Calculated properties

HSE06 on r2SCAN geometries run on F-43m 3C-SiC with Be impurities filling 3.12% of the Si sites (N_Be = 1.5×10²¹ cm⁻³), periodic dopant array, charge state q = 0, cell fixed to the undoped r2SCAN lattice, local symmetry 3m, no SOC (remark: not checked against measurements; another form is close in energy, and other methods may prefer it; its carriers are neither clearly free nor bound; the valence band edge is ill-defined) finished: shift on doping of the fourth-lowest level into which the valence band edge splits (minority spin) = 1.546 eV, spectral weight of the fourth-lowest level into which the valence band edge splits (minority spin) = 8 %